Computed values

GGA-PBEsol gives the (010) face of magnesium vanadium oxide (MgV2O6) (C2/m, #12) (thickness t = 6.9 Å) an ionisation energy of 7.60 eV.

GGA-PBEsol gives hafnium titanium tin sulfide (HfTiSn2S8) (C2/m, #12) a bulk elastic modulus of 42 GPa.